Computed values

Compound	Space group	System	Functional	Remark	Result
AlScLa2O6	R3, No. 146	neutral oxygen self-interstitial, 30-atom cell, from the pure elements	vdW-DF-C09	doubtful: it includes the strain energy of another functional's geometry	formation enthalpy -0.21 eV
MgRuIrGe	F-43m	(110) surface, 6.4 Å film	WC	-	vacuum work function 4.46 eV
delafossite copper gallium oxide	R-3m, No. 166	(10-10) slab, 6.0 Å film	DFT (r2SCAN)	-	vacuum work function 6.00 eV
SrCa8Bi6	R-3	-	vdW-DF3-opt1	-	hole conductivity effective mass (directional harmonic mean) 0.165 m₀
PdPt4CrP	P4/mmm, No. 123	neutral phosphorus self-interstitial, 28-atom cell, from the pure elements	DFT (PBEsol)	-	formation enthalpy 1.96 eV
AlNbTiC	P-3m1, No. 164	neutral niobium-site vacancy, 32-atom cell	DFT (r2SCAN)	-	density of states N(E) averaged over approximately E_F ± 0.4 eV 0.391 states/eV per atom
Sn3InAu4Sr2	C222, No. 21	-	hybrid DFT (HSE06)	-	density of states N(E) averaged over approximately E_F ± 0.4 eV 0.353 states/eV per atom
Pt6CrNb	P4/mmm, No. 123	substitutional iron on the chromium site, 1 in 4	DFT (r2SCAN)	-	substitution energy 0.31 eV
AlCoVTi	-	(110) film, about 8 Å thick, with Ga for the outermost Al	DFT (PBEsol)	-	mean nearest-neighbour distance 2.455 Å; vertical distance between the top and bottom atoms 6.533 Å; substituent–host NN distance in the slab 2.524 Å
ordered Hg0.5Zn0.5SnSb2	I-4, No. 82	-	WC	-	isotropic shear modulus μ (Hill approximation) 20.09 GPa; VRH-averaged elastic modulus E 52.79 GPa; stiffness matrix element C11 64.90 GPa; stiffness matrix element C12 38.26 GPa; stiffness matrix element C13 38.41 GPa
In4Se3S	P3m1	-	vdW-DF-C09	-	stiffness matrix element C13 18.81 GPa; stiffness matrix element C33 44.86 GPa; stiffness matrix element C44 13.86 GPa; Poisson's ratio (Voigt–Reuss–Hill average) 0.280
In2Ag2Au3	P-1, No. 2	-	DFT (PBEsol)	doubtful: it relaxed to a cell whose proportions differ from the given one's by over 8%	theoretical energy band gap 0.00 eV
Ca3La2	R-3m	(11-20) surface, 7.5 Å film	HISS	-	theoretical energy band gap 0.00 eV
CuPt5W4	P4/mmm, No. 123	(110) slab, 7.7 Å film	EAM (force field)	-	specific surface energy 2.33 J/m^2
SnAlCu6	P-6m2, No. 187	-	DFT (r2SCAN)	-	density of states N(E) averaged over approximately E_F ± 0.4 eV 0.280 states/eV per atom
ZrTi5C6	C2/m	(010) surface, 13.9 Å film	HISS	-	vacuum work function 4.24 eV
Hf2GeSb	P63/mmc	neutral Ge-on-Hf antisite, 32-atom cell	HISS	-	density of states N(E) averaged over approximately E_F ± 0.4 eV 0.339 states/eV per atom
Cu3NiSr2Si2	P3m1, No. 156	(11-20) slab, 8.1 Å film	hybrid DFT (HSE06)	-	density of states N(E) averaged over approximately E_F ± 0.2 eV 0.304 states/eV per atom
In2Al2N3P	P3m1	-	TM	doubtful: it includes the strain energy of another functional's geometry	formation energy -0.42 eV atom⁻¹
W3Ti2N5	P-6m2, No. 187	substitutional oxygen on the nitrogen site (site 2 of 3), 1 in 20	hybrid DFT (HSE06)	-	substitution energy -0.19 eV
HgEu	Pm-3m, No. 221	(110) slab, 10.7 Å film	PET-OMat-S (machine-learned potential)	-	specific surface energy 0.48 J/m^2
Li3Hg2In3SeS7	P1	-	SevenNet-0 (machine-learned potential)	-	incompressibility 35 GPa
YSc4InN6	Pm	neutral N vacancy (next to 1 In and 5 Sc), 24-atom cell, from the pure elements	OFR2	doubtful: it includes the strain energy of another functional's geometry	formation enthalpy 3.28 eV
WRh3	P63/mmc	Cr substituting for Rh, 1 in 18	DFT (PBEsol)	-	substitution energy 0.51 eV